At the r2SCAN level, Au1 In5 Y1 [P4/mmm] shows an imaginary dielectric function ε_2 (interband only) at 0.5 eV of 96, an imaginary dielectric function ε_2 (interband only) at 0.75 eV of 64, an imaginary dielectric function ε_2 (interband only) at 1 eV of 40, an imaginary dielectric function ε_2 (interband only) at 1.25 eV of 34, an imaginary dielectric function ε_2 (interband only) at 1.5 eV of 27 and an imaginary dielectric function ε_2 (interband only) at 2 eV of 26.
According to r2SCAN, Hf3Pd4Ge2Si2 [Immm] has an absolute value of the nuclear quadrupole coupling constant of germanium of 40.9 MHz, a highest pure quadrupole resonance frequency of germanium of 6.78 MHz, a main component V_zz of the EFG tensor at Si of -1.73 ×10²¹ V/m² and a η of the EFG at Si of 0.36.